Zr₃C₂N in P6₃22, no. 182
functional: DFT (PBEsol)
lattice constant a: 5.617 Å
lattice constant c: 5.450 Å
density: 6.950 g/cm³
mean distance to the nearest neighbour: 2.311 Å
shortest distance between two atoms: 2.305 Å

intermetallic TaW in Cmmm, no. 65
functional: DFT (PBEsol)
remark: doubtful: it includes the strain energy of another functional's geometry
formation energy: -0.04 eV per atom